DFT results

When the (0 0 1) face of Li₃Ba₂TaN₄ [#15] (14.4 Å film) is calculated with HSE06, the ionization potential (IP) is 3.4 eV.
We ran LDA on a sheet of SbAsTe3 [Pnma] (3 layers) and found that its ionization potential (IP) is 4.9 eV.
We ran HISS on the (1 0 0) face of InGaSSe [#31] (7.8 Å film) and found that its ionization potential (IP) is 6.2 eV.
We ran r²SCAN on the (112̄0) face of Ba₂TlPCl₂ [#187] (6.7 Å film) and found that its ionization potential (IP) is 2.7 eV.
We ran vdW-DF2 on the (0 1 0) face of CdZn₄Se₂Te₃ [#8] (8.5 Å film) and found that its ionization potential (IP) is 5.7 eV.
When the (101̄1) face of Ca₃N₂ (calcium nitride) [#164] (8.9 Å film) is calculated with GGA-PBEsol, the ionization potential (IP) is 2.5 eV.
We ran GGA-PBEsol on a (100)-oriented film of AgAlO₂ (silver aluminum oxide) (about 11 Å thick, with Na for the outermost Ag) and found that its ionization potential (IP) is 4.9 eV.
When the (112̄0) face of Ca₂NCl (calcium nitride chloride) [#194] (3.6 Å film) is calculated with r²SCAN+D3(BJ) (remark: doubtful: the result may owe much to the strain of another method's geometry), the ionization potential (IP) is 2.9 eV.